DFT results

With r2SCAN+rVV10, we obtain for the (101) surface of LaNi4Si2 (I4/mcm, tetragonal) (thickness t = 5.1 Å) a work function Φ of 3.5 eV.

With DFT-PBEsol, we obtain for a magnesium-for-titanium substitution in PdSiTi (Pnma, orthorhombic) (substituted fraction x = 1/8) a substitution energy of 1.4 eV.

With DFT-HSE06, we obtain for a silver-for-platinum substitution in CrPd6Pt (P4/mmm, tetragonal) (substituted fraction x = 1/4) a substitution energy of -0.1 eV.

Calculations on a magnesium-for-silicon substitution in orthorhombic silicon(IV) sulfide (substituted fraction x = 1/12) with DD-PBE0 yield a calculated max. energy gap near EF of 3.097 eV, a calculated occupied-unoccupied gap of 1.223 eV, a total magnetization of the cell of 2 Bohr magnetons and a highest spin magnetic moment among all atomic sites of 0.245 Bohr magnetons.

Calculations on Cd3Gd (P6_3/mmc, hexagonal) with HLE17 yield a DOS near EF (about ±0.2 eV) of 1.882 states/eV per atom, a spin polarization near EF of -73.39 % and a highest spin magnetic moment among all atomic sites of 6.574 Bohr magnetons.

With DFT-HSE06, we obtain for CdCs2GeO3S (P1, triclinic) a mixing enthalpy with respect to I-4 Cs2CdGeO4 and I-4 Cs2CdGeS4 of 3.837 meV per atom.

Calculations on a neutral scandium-site vacancy in CuScY (I4mm, tetragonal) (simulation box of 27 atoms) with DFT-r2SCAN yield an average outward displacement of the defect's nearest neighbors of 0.361 angstrom and a largest displacement of a host atom of 2.558 angstrom.

With DFT-r2SCAN, we obtain for a (100) film of V2MnPd8 (about 13 Å thick (on the ordered crystal's own axes), with Ni for the outermost Pd) (remark: doubtful) a DOS near EF (about ±0.2 eV) of 0.730 states/eV per atom, a spin polarization near EF of 39.08 % and a highest spin magnetic moment among all atomic sites of 4.253 Bohr magnetons.

Calculations on Pd3Rh2 (R-3m, rhombohedral) with PET-OMat-S (machine-learned potential) yield a G_Hill of 68.52 GPa, a Young's modulus E in the Hill approximation of 182.8 GPa, a single-crystal elastic constant C11 of 302.7 GPa, a single-crystal elastic constant C12 of 139.3 GPa, a single-crystal elastic constant C13 of 115.3 GPa and a single-crystal elastic constant C33 of 309.7 GPa.

With DFT-HSE06, we obtain for a neutral oxygen-site vacancy (4-fold site) in Bi2FeO6Ti (R3, rhombohedral) (simulation box of 30 atoms) a calculated max. energy gap near EF of 1.657 eV, a calculated occupied-unoccupied gap of 1.657 eV, a total magnetization of the cell of 12 Bohr magnetons and a highest spin magnetic moment among all atomic sites of 3.522 Bohr magnetons.

With DFT-PBEsol, we obtain for a neutral boron-site vacancy in B2CoIrSc (I-4m2, tetragonal) (simulation box of 25 atoms) a DOS near EF (about ±0.4 eV) of 0.591 states/eV per atom.

Calculations on a neutral Zr vacancy (15-fold site) in Zr2PdGe2 (C2/m) (30-atom cell) with SG4 yield a DOS near EF (about ±0.4 eV) of 0.524 states/eV per atom.

With rVV10, we obtain for HfS2Se2Ta (Cm, monoclinic) an atomic volume of 23 Å³ per atom.

Calculations on the (110) surface of AlOs (Pm-3m, cubic) (thickness t = 8.5 Å) with EV93 yield a DOS near EF (about ±0.2 eV) of 0.867 states/eV per atom.

With SevenNet-0 (machine-learned potential), we obtain for the (10-10) surface of La3PtRh2Sn3 (P-62m, hexagonal) (thickness t = 6.5 Å) a γ_surf of 0.9 J m⁻².

With DFT (LDA), we obtain for a germanium-for-carbon substitution (5-fold site) in dimagnesium tricarbide (Mg2C3) (C2/m, monoclinic) (substituted fraction x = 1/24) a calculated max. energy gap near EF of 1.187 eV and a calculated occupied-unoccupied gap of 1.187 eV.

Calculations on the (010) surface of PbCdOCl2 (P21/c) (18.1 Å film) with DFT-r2SCAN yield a calculated lowest direct band-gap energy E_dir of 3.785 eV.

With DFT-HSE06, we obtain for a neutral bismuth-site vacancy in BiN2SnTi4 (P-6m2, hexagonal) (simulation box of 32 atoms) a DOS near EF (about ±0.4 eV) of 0.459 states/eV per atom.

With DFT (LDA), we obtain for a mercury-for-aluminum substitution in AlGaS4Sr (P4/nbm, tetragonal) (substituted fraction x = 1/4) (remark: doubtful: it includes the strain energy of another functional's geometry) a substitution energy of 4.2 eV.

Calculations on a sheet of H2CoO2 (P-3m1) (1 layer) with r2SCAN+rVV10 yield a work function Φ of 1.8 eV.

With HSEsol, we obtain for Ca3Ga4Al2 (C2/m) a DOS near EF (about ±0.2 eV) of 0.293 states/eV per atom.

With DFT-r2SCAN, we obtain for a tin-for-arsenic substitution in As2NNi2Sr2 (C2/m, monoclinic) (substituted fraction x = 1/8) a DOS near EF (about ±0.4 eV) of 0.565 states/eV per atom.

Calculations on a selenium-for-boron substitution in w-boron nitride (P6_3mc, hexagonal) (substituted fraction x = 1/24) with r2SCAN+D4 (remark: doubtful: it includes the strain energy of another functional's geometry) yield a substitution energy of 14.9 eV.

With DFT-PBEsol, we obtain for the (10-10) surface of HfNi3Zn2 (P-3m1) (10.8 Å film) a work function Φ of 4.0 eV.

Calculations on Mg4Pt4Rh4ScTi3 (P-42m, tetragonal) with DFT-PBEsol yield an enthalpy of formation of -0.8 eV/atom.

With DFT-HSE06, we obtain for a (010)-oriented film of HfIn2 (thickness ≈ 14 Å, Cd substituted for the outermost In) a work function Φ of 4.1 eV.

Calculations on an arsenic-for-tin substitution (site 2 of 2) in Ru4ScSn3 (I4/mmm, tetragonal) (substituted fraction x = 1/12) with DFT-r2SCAN (remark: doubtful) yield a substitution energy of 0.5 eV.

With DFT-PBEsol, we obtain for the (100) surface of Al2Pt8Rh (C2/m, monoclinic) (thickness t = 13.3 Å) a work function Φ of 4.9 eV.

With DFT-r2SCAN, we obtain for AlF5HLu (I4mm, tetragonal) a conduction-band effective mass of 2.53 m0.

Calculations on the (11-20) surface of Co3Cu2Ni (P-6m2, hexagonal) (thickness t = 7.4 Å) with HISS yield a highest spin magnetic moment among all atomic sites of 2.214 Bohr magnetons.

Calculations on the (11-20) surface of PdSnSe2 (R-3m) (7.9 Å film) with DFT-r2SCAN yield a work function Φ of 4.6 eV.

Calculations on a neutral Al-on-P antisite (site 3 of 6) in In3GaAl2P6 (Pm) (24-atom cell) with DFT-HSE06 yield a calculated max. energy gap near EF of 0.503 eV and a calculated occupied-unoccupied gap of 0.000 eV.